First-principles data

HSE06@PBE gives orthorhombic Ge2N2O (Cmc21) a calculated electronic band gap of 4.3 eV.
PBE predicts that Cs2BaPbI6 (P4/mmm) has a calculated electronic band gap of 2.0 eV.
PBEsol gives tetragonal perovskite lead titanium oxide ((100) biaxial strain, ε = -0.75%) a calculated electronic band gap of 1.6 eV.
PBE predicts that monoclinic As4MoNb (Cm) (-1.2% uniaxial strain parallel to [010]) has a calculated electronic band gap of 0.0 eV.
HSE06 gives a 2D form of molybdenum ditelluride a calculated electronic band gap of 1.7 eV.
PBEsol predicts that hexagonal Mg2Ni (P6222) (+0.75% biaxial strain in the (10-10) plane) has a calculated electronic band gap of 0.0 eV.
r²SCAN predicts that Mg2TiSiO6 (R3) (+1% uniaxial strain along [0001]) has a calculated electronic band gap of 3.8 eV.
In experiments on unstrained BN (hexagonal, P63/mmc), the band gap is 5.97 eV (single crystal). r²SCAN predicts that w-boron nitride (+3% [0001] uniaxial strain, lateral dimensions fixed) has a calculated electronic band gap of 5.8 eV.
PBEsol predicts that tetragonal Co2FeNi (P4/mmm) ((100) biaxial strain, ε = +1%) has a calculated electronic band gap of 0.0 eV.
r²SCAN predicts that Sc5In2N7 (I4/mmm) (+1% biaxial strain in the (110) plane) has a calculated electronic band gap of 0.7 eV.
HSE06@PBE predicts that monoclinic Ge2N8SiZr3 (Pm) has a calculated electronic band gap of 3.2 eV.
SCAN gives tetragonal ordered PbZr0.5Ti0.5O3 (P4mm) a calculated electronic band gap of 2.1 eV.